Calculated properties

| formula | method | remark | bond cleavage energy at 0 K [eV] |
|---|---|---|---|
| the gas-phase dissociation ZrCl2(NH2) → ZrCl(NH2) + Cl | CCSD(T)//ωB97X-D3(BJ) | not checked against measurements; a ground state's spin is unsure | 5.46 |
| unimolecular decomposition of GeOCl(g) to GeCl(g) and O(g) | r2SCAN-D4//ωB97X-D3(BJ) | not checked against measurements | 4.29 |